{"formula": "MgPdF6", "sg": "R-3", "case": "(01-12) surface", "xc": "r²SCAN+rVV10", "ionization energy [eV]": 9.43}